[r2SCAN] rhombohedral Hf₂ZrCN [#160], -1% biaxial strain in the (0001) plane: strain perpendicular to the (0001) plane = 0.501 %